Simulation summary

We ran HISS on Pd4Ni2Pt3 (space group Fmm2) (remark: doubtful) and found that its Pd₄Ni₅–Pd₄Pt₅ mixing energy (I4/mmm endmembers as reference) is -119.2 meV/atom.